* Sn3GeSi2 [C222]: SCAN enthalpy of formation 0.15 eV/atom
* InPd2 [C2/m]: r2SCAN bulk elastic modulus 147 GPa
* MoCo2NiSi5 [Cm]: MACE-MPA-0 (machine-learned potential) Voigt–Reuss–Hill shear modulus 66.50 GPa, VRH Young's modulus 177.3 GPa, isotropic Poisson ratio (VRH) 0.333, longitudinal sound velocity vl (polycrystalline) 6.905 km/s, aggregate shear-wave velocity VS 3.454 km/s, Debye temperature from elastic constants 482.5 K
* BaLaNiO6Sb [Cm], at p = 4 GPa: HSE06 average volume per atom 12.7 Å³/atom